| Compound | Symmetry | Method | Remark | Surface energy [J/m2] |
|---|---|---|---|---|
| Li$_4$Sc$_3$Zr$_7$Ir$_8$Cu$_3$Sn$_6$Sb$_4$(001) | Pm, no. 6 | r2SCAN | may be polar | 1.65 |
| NbAs(11$\bar{2}$1) | P$\bar{6}$m2, no. 187 | r2SCAN | - | 2.09 |